AgCuZnGeTe4 in I-4; r2SCAN+rVV10; free path beyond which half of the heat is carried at 300 K by the Boltzmann equation in r2SCAN 78.3 nm; share of the heat-carrying phonons' scattering that is by four-phonon collisions at 300 K by the Boltzmann equation in r2SCAN 19.1 %